Computed values

[DFT-HSE06] Ag2CdZn3Ga2S8(001) slab (space group P1, No. 1), terminated by AgGaS2 over S, from the bulk band edges: ionization energy = 6.6 eV
[DFT-HSE06] tetragonal CsPb2Cl5 (space group I4/mcm), (102) surface, ending in Pb over 2 Cl, from the bulk band edges: ionization energy = 7.0 eV
[r2SCAN+rVV10] C12H8Cl2CoN4S2 (space group P-1), (001) surface, ending in Cl over Cl, H and C, from the bulk band edges: ionization energy = 4.4 eV
[DFT-HSE06] Al6Ge5(10-11) slab (space group R-3c, No. 167), terminated by Al over Al and Ge, from the bulk band edges: ionization energy = 4.6 eV
[DFT-r2SCAN] Hg3BeS4(001) slab (space group I-42m, No. 121), terminated by half a plane of Hg over 2 S, from the bulk band edges: ionization energy = 5.6 eV
[DFT-HSE06] Li3Ga(BO3)2(100) slab (space group P-1, No. 2), terminated by O over Li2B, O and O, from the bulk band edges: ionization energy = 7.2 eV
[DFT-HSE06] Cu4Ga3AlSe8(10-1) slab (space group P1, No. 1), terminated by Cu2GaAlSe4 over Cu2Ga2Se4, from the bulk band edges: ionization energy = 5.7 eV
[DFT-HSE06] Cu2InGaS4(102) slab (space group I-4, No. 82), terminated by S over Cu2InGaS2, from the bulk band edges: ionization energy = 6.0 eV